Calculated properties

Task: estimate the PET-MAD-S 1.6+D3(BJ) (machine-learned potential) result for La2SSe2 [P-6m2] (+2.4% biaxial strain in the (10-10) plane, other dimensions held).
Answer: lowest optical-branch frequency at the BZ center (negative for an imaginary mode) -58.37 cm-1

Q: What does DFT (PBE) give for RbSrLaTeO6 [F-43m] ((111) biaxial strain, ε = -1.6%) (remark: doubtful: the cells may differ in a second way, such as a distortion that only some of them made, so their differences needn't come from the stated change)?
A: The theoretical E_gap is 3.03 eV.